crystal, symmetry, case, method, surface energy [J/m2]
Mo₄TaW (100), Cmmm, film 6.7 angstroms in thickness, PBEsol, 3.32